Simulation summary

With RPBE//rev-vdW-DF2, we obtain for the reaction Si3H8* → SiH3SiH2* + SiH3* on Ni-terminated δ-Ni2Si(100) (axes b < a < c) precovered with 13.4 Si per nm² (slab cell with a surface area of 1.05 nm²) (remark: the surface itself rearranges) a reverse reaction barrier with respect to separately adsorbed products of 2.36 eV and a transition-state energy relative to the gas-phase reactant of 1.18 eV.
Calculations on the reaction SiH2I2* → SiHI2* + H* on Co/Si-terminated CoSi(100) precovered with 1.3 iPr-amd per nm² (1.56 nm² cell, iPr-amd: N,N'-diisopropylacetamidinate) with rev-vdW-DF2 (remark: this method missed its lab check on clean surfaces' barriers; a bond is so stretched that an adsorbate may be little more than its pieces) yield a reverse reaction barrier with respect to separately adsorbed products of 0.80 eV.
With rev-vdW-DF2, we obtain for the formation of OOH* and H* from H2O2* on the Ir(111) slab with Cp preadsorbed at a surface density of 1.9 nm⁻² (slab cell with a surface area of 1.61 nm²) (remark: this method missed its lab check on clean surfaces' barriers; an adsorbed state may be short-lived; the layer has a lower arrangement that the search missed) a reverse reaction barrier with respect to separately adsorbed products of 0.73 eV.
Calculations on the reaction Si2H6* → 2 SiH3* on Mo(321) precovered with 10.8 F per nm² (1.11 nm² cell) with r2SCAN+rVV10//rev-vdW-DF2 (remark: the same calculation in rev-vdW-DF2 missed its lab check on clean surfaces' barriers; the layer rearranges into a higher form than its reference, and a lower one may exist; the barrier may be too low, as DFT didn't follow the whole path) yield a reverse reaction barrier with respect to separately adsorbed products of 1.22 eV and a transition-state energy relative to the gas-phase reactant of -0.79 eV.
Calculations on the reaction SiH3CH3* → CH3* + SiH3* on Si-terminated MnP-type RhSi(011) (axes b < a < c) precovered with 8.8 Cl per nm² (slab cell with a surface area of 1.58 nm²) with r2SCAN+rVV10//rev-vdW-DF2 (remark: the same calculation in rev-vdW-DF2 missed its lab check on clean surfaces' barriers; the saddle has no imaginary mode on a rigid slab) yield a reverse reaction barrier with respect to separately adsorbed products of 1.30 eV and a transition-state energy relative to the gas-phase reactant of 0.45 eV.
With RPBE//rev-vdW-DF2, we obtain for CH3OH* dissociation to CH2OH* + H* on CH2CHCHCH2/Ru(0001) with 2.0 CH2CHCHCH2 species/nm² (slab cell with a surface area of 1.02 nm²) a reverse reaction barrier with respect to separately adsorbed products of 0.84 eV.
With optB88-vdW//rev-vdW-DF2, we obtain for the splitting of surface-bound SiH3Cl into adsorbed SiH2Cl and one hydrogen adatom on the silicon-terminated (10-12) face of TaSi2 precovered with 7.9 bromine atoms per square nanometer (slab cell with a surface area of 1.53 nm²) (remark: the same calculation in rev-vdW-DF2 missed its lab check on clean surfaces' barriers; the surface itself rearranges; the layer rearranges into a higher form than its reference, and a lower one may exist; an adsorbed state may be short-lived; the layer has a lower arrangement that the search missed; may include a further rebuilding of the surface) a reverse reaction barrier with respect to separately adsorbed products of 1.01 eV.
With optB88-vdW//rev-vdW-DF2, we obtain for the reaction Mo(C6H6)* → Mo(cyclo[CCHCHCHCHCH])* + H* on Si-terminated Mo3Si(110) precovered with 17.7 Si per nm² (slab cell with a surface area of 1.35 nm²) (remark: the same calculation in rev-vdW-DF2 missed its lab check on clean surfaces' barriers; the surface itself rearranges; the layer rearranges into a lower form than its reference; the barrier may be far too high, as the path may not begin at the reactant's lowest pose; the search may have missed a lower arrangement of the layer; the barrier may be too low, as DFT didn't follow the whole path) a reverse reaction barrier with respect to separately adsorbed products of 1.61 eV.
Calculations on the reaction SiH3CH3* → SiH2CH3* + H* on Ru/Si-terminated CsCl-type RuSi(110) precovered with 2.1 tmm per nm² (0.97 nm² cell, tmm: trimethylenemethane) with rev-vdW-DF2 (remark: this method missed its lab check on clean surfaces' barriers) yield a reverse reaction barrier with respect to separately adsorbed products of 0.59 eV, a transition-state energy relative to the gas-phase reactant of -1.09 eV and a ΔΔE_TS (covered − clean, each vs. gas phase) of 0.20 eV.
Calculations on the reaction Si3H8* → SiH3SiH2* + SiH3* on Ni/Si-terminated NiSi(111) precovered with 6.9 Cl per nm² (1.16 nm² cell) with optB88-vdW//rev-vdW-DF2 (remark: the same calculation in rev-vdW-DF2 missed its lab check on clean surfaces' barriers) yield a reverse reaction barrier with respect to separately adsorbed products of 2.73 eV and a transition-state energy relative to the gas-phase reactant of 1.56 eV.
With rev-vdW-DF2, we obtain for SiH2I2(ads) → SiH2I(ads) + I(ads) on MoSi2(112) (tetragonal, Si termination, Mo precoverage 19.4 nm⁻²) (slab cell with a surface area of 1.24 nm²) (remark: this method missed its lab check on clean surfaces' barriers; the surface itself rearranges; the layer rearranges into a lower form than its reference; an adsorbed state may be short-lived; the path may rise further; only an estimate, as no saddle converged; a reactant or product has no intact minimum; further bonds break past the saddle) a reverse reaction barrier with respect to separately adsorbed products of 3.92 eV.
With optB88-vdW//rev-vdW-DF2, we obtain for Al(CH3)3(a) → Al(CH3)2(a) + CH3(a) on Al-terminated Al3Ta(110) with 8.6 adsorbed CH3O per nm² (slab cell with a surface area of 1.4 nm²) (remark: the same calculation in rev-vdW-DF2 missed its lab check on clean surfaces' barriers; the surface itself rearranges; the layer rearranges into a higher form than its reference, and a lower one may exist; an adsorbed state may be short-lived; the layer has a lower arrangement that the search missed; the saddle has no imaginary mode on a rigid slab; getting through the layer probably has a higher barrier) a reverse reaction barrier with respect to separately adsorbed products of 2.25 eV.